Computed values

* rutile GeO2 (P42/mnm), Al on Ge's site next to a vacancy of O, charge +1, atom: O with 2 Ge at 1.80 to 2.04 Å and 1 Al at 1.83 Å, 1.8 Å from the defect: r2SCAN ΔSCF (remark: such values missed their lab check) ΔBE(O 1s) vs. defect-free bulk 0.47 eV, initial-state term of ΔE_B(O 1s) (defective minus perfect crystal) 0.38 eV, core-hole screening component of the oxygen 1s XPS chemical shift vs. the defect-free crystal 0.09 eV
* a-InGaZnO (In:Ga:Zn = 3:2:1), O atom (of a hydroxyl; neighbours In at 2.04 Å (which has 5 O), In at 2.16 Å (6 O); H at 0.984 Å; 0.98 Å from the defect) at interstitial H (charge -1; as a hydroxyl; nearest metals In at 2.6 Å, In at 2.7 Å, In at 2.9 Å, In at 2.9 Å and Ga at 3.2 Å): HSE06 ΔSCF on r2SCAN geometries (remark: a learned potential made the glass; it may ionize in a larger cell; metals trap two of the electrons, and in HSE06 such forms are almost never as stable as charge +1; without the cell's charged background, about 0.2 eV higher per unit of positive charge) ΔE_B(O 1s) with respect to the pristine-film O average 1.30 eV
* amorphous In-Ga-Zn oxide (In:Ga:Zn = 1:1:4), O atom (neighbours Ga at 1.86 Å (which has 4 O), Zn at 1.94 Å (4 O), In at 2.21 Å (5 O); 2.61 Å from the defect) at an O vacancy (charge +2; the missing O was bonded to 2 In and 2 Zn; nearest metals Zn at 2.4 Å, In at 2.4 Å, In at 2.4 Å, Zn at 2.9 Å and Zn at 3.4 Å): LAK ΔSCF on r2SCAN geometries (remark: not checked against measurements; a learned potential made the glass; without the cell's charged background, about 0.2 eV higher per unit of positive charge) ΔE_B(O 1s) with respect to the pristine-film O average 0.68 eV
* monoclinic HfO2(010) between W(110) electrodes, O atom (bonded to 2 W at 2.08 to 2.29 Å and 2 Hf at 2.08 to 2.32 Å; 1.7 Å into the monoclinic HfO2(010) from the electrode's outer plane) in a stack: LAK ΔSCF on r2SCAN geometries (remark: atoms' shifts narrowly missed their lab check; one small model of the interface; the shift's zero is unsure by a few tenths of an eV) core-level shift (CLS) of O 1s from its mean binding energy in (010)-oriented monoclinic HfO2 between 3 and 5.5 Å from the metal -0.39 eV
* a-InGaZnO (In:Ga:Zn = 2:3:1), O atom (neighbours Ga at 1.81 Å (which has 4 O), Ga at 1.87 Å (3 O), In at 2.24 Å (5 O); 2.45 Å from the defect) at an O vacancy holding one H (charge +1; as H on metal; the missing O was bonded to 2 In and 1 Ga; nearest metals Ga at 1.7 Å, In at 2.1 Å, In at 3.3 Å, In at 3.5 Å and Ga at 3.6 Å): HSE06 ΔSCF on r2SCAN geometries (remark: not checked against measurements; a learned potential made the glass; without the cell's charged background, about 0.2 eV higher per unit of positive charge) ΔE_B(O 1s) with respect to the pristine-film O average 0.43 eV
* adsorbate-free Cu(111), O atom (bonded to C and Si) of intact adsorbed Si(nPr)(OMe)3, adsorbed at a surface density of 0.67 × 10¹⁴ per cm²: RPBE ΔSCF on r2SCAN+rVV10 geometries (remark: not checked against measurements) core-level O 1s binding-energy shift (relative to O bonded to C and Si in gaseous Si(nPr)(OMe)3, after adding the adsorbate-free surface's work function) -0.12 eV
* Si0.75Ge0.25(001)/SiO2 heterostructure with the Si0.75Ge0.25 epitaxially strained to Si, O atom (bonded to 2 Si at 1.64 Å with an angle of 133°; 2.3 Å from the defect's centre; 0.4 Å into the amorphous SiO2 from the interface) at a regular Si-Si bond (charge 0; 1.4 Å into the Si0.75Ge0.25 from the interface) in a stack: PBEsol ΔSCF on HSE06 geometries (remark: atoms' shifts narrowly missed their lab check; one small model of the interface; the alloy is an ordered stand-in; atoms move off their sites) O 1s CLS vs. mean BE inside defect-free a-SiO2 -0.95 eV, O 1s initial-state shift with respect to the average binding energy in the interior of the amorphous SiO2 without the defect 0.12 eV, final-state term in ΔE_B(O 1s), taking the interior mean of the defect-free amorphous SiO2 as zero -1.07 eV
* monoclinic hafnium oxide (P21/c, #14), N–H complex (N_i–H_i), charge 0, atom: O with 1 N at 1.49 Å and 3 Hf at 2.18 to 2.21 Å, 1.5 Å from the defect: r2SCAN ΔSCF (remark: such values missed their lab check) oxygen 1s core-electron binding energy minus its value at the same site in the defect-free lattice 2.20 eV, O 1s core-level shift with respect to the site-averaged pristine bulk value 1.96 eV, initial-state contribution to the O 1s core-level shift relative to the same site in the perfect crystal 2.12 eV, final-state relaxation contribution to the O 1s BE shift from the perfect-lattice value at the same site 0.08 eV
* bare C54-TiSi2(001), O atom (bonded to C, and to Si and Ti of the surface) of intact adsorbed acetic acid, coverage 0.64 per nm²: RPBE ΔSCF on r2SCAN+rVV10 geometries (remark: not checked against measurements; the thin slab distorts; the surface is metastable, as it has a lower form) O 1s CLS vs. C-bonded O in gas-phase AcOH (WF of the adsorbate-free surface added) -2.42 eV
* amorphous oxide of In and Zn in the atomic ratio 5:1, O atom (neighbours In at 2.09 Å (which has 5 O), In at 2.11 Å (5 O), In at 2.35 Å (6 O), In at 2.39 Å (6 O)), quenched sample no. 2, free of defects: LAK ΔSCF on r2SCAN geometries (remark: not checked against measurements; a learned potential made the glass) ΔE_B(O 1s) with respect to the pristine-film O average 0.58 eV
* MgO(100) (clean surface), O atom (bonded to C, and to Mg of the surface) of intact adsorbed HCOOH, adsorbed at a surface density of 0.71 × 10¹⁴ per cm²: HSE06 ΔSCF on r2SCAN+rVV10 geometries (remark: not checked against measurements; at best metastable, as a reacted form is lower) chemical shift ΔE_b of the oxygen 1s binding energy relative to oxygen bonded to carbon in HCOOH vapour -3.92 eV
* adsorbate-free Pt(111), O atom (in Cl2MoO; bonded to Mo) of the adsorbed product of the step MoO2Cl2 → MoOCl2* + O*, adsorbed at a surface density of 0.94 × 10¹⁴ per cm²: r2SCAN ΔSCF on r2SCAN+rVV10 geometries (remark: not checked against measurements; the program warned about the relaxation's electronic state; the product may have lower forms) O 1s CLS vs. Mo-bonded O in gas-phase MoO2Cl2 (WF of the adsorbate-free surface added) -2.50 eV, O 1s initial-state shift vs. Mo-bound O in MoO2Cl2(g), adsorbate-free surface work function added 0.47 eV, core-hole screening part of the O 1s CLS relative to O bonded to Mo in an isolated MoO2Cl2 molecule, with the pre-adsorption surface work function added to the binding energy -2.97 eV
* Hf0.5Zr0.5O2/SiO2 on a (001)-oriented silicon substrate, O atom (bonded to 2 Si at 1.60 to 1.64 Å with an angle of 140°; 3.5 Å from the defect's centre; 0.8 Å into the amorphous SiO2 from the Si/SiO2 interface at the channel's lower face) at a Si dangling bond (backed by three Si) (charge 0; spin moment 1 μB; 0.7 Å into the Si from the Si/SiO2 interface at the channel's lower face) in a stack: HSE06 ΔSCF (remark: atoms' shifts narrowly missed their lab check; one small model of the interface; the mean of any spin-split line) ΔE_B(O 1s) relative to the average inside the defect-free amorphous SiO2 on the upper channel surface -0.79 eV
* bare Co(0001), O atom (bonded to H and C, and to Co of the surface) of intact adsorbed EtOH, coverage 1.19 per nm²: PBEsol ΔSCF on r2SCAN+rVV10 geometries (remark: not checked against measurements) core-level O 1s binding-energy shift (relative to O bonded to H and C in gaseous EtOH, after adding the adsorbate-free surface's work function) -0.65 eV
* reduced-density amorphous InGaZnO4 (ρ = 4.75 g cm⁻³), O atom (neighbours Ga at 1.87 Å (which has 4 O), In at 2.09 Å (5 O), In at 2.21 Å (5 O), In at 2.54 Å (4 O); 2.4 Å from the defect) at an O vacancy (charge 0; the missing O was bonded to 2 In and 1 Ga; nearest metals Ga at 1.9 Å, In at 1.9 Å, In at 2.4 Å, Zn at 3.3 Å and Zn at 3.4 Å): LAK ΔSCF on r2SCAN geometries (remark: not checked against measurements; a learned potential made the glass; the structure isn't a minimum in HSE06) ΔE_B(O 1s) with respect to the pristine-film O average 0.56 eV
* amorphous SiO2 on the (010) surface of β-Ga2O3, O atom (bonded to 4 Ga at 1.87 to 2.16 Å; 5.4 Å into the β-Ga2O3 from the interface) in a stack: HSE06 ΔSCF (remark: atoms' shifts narrowly missed their lab check; one small model of the interface) ΔE_B(O 1s) relative to the average inside β-Ga2O3 0.12 eV